| formula | case | theory | remark | O 1s core-level binding energy shift relative to the O average in the defect-free film [eV] |
|---|---|---|---|---|
| a-InGaZnO4 | O atom (neighbours Ga at 1.86 Å (which has 4 O), In at 2.15 Å (6 O), In at 2.16 Å (5 O); 2.57 Å from the defect) at interstitial H (charge -1; as H on metal; nearest metals Zn at 1.7 Å, Ga at 1.7 Å, Ga at 3.1 Å, In at 3.4 Å and In at 3.4 Å) | LAK ΔSCF on r²SCAN geometries | not checked against measurements; a learned potential made the glass; usually not the lowest form at this charge; includes a lasting rearrangement of the glass; without the cell's charged background, about 0.2 eV higher per unit of positive charge | -0.39 |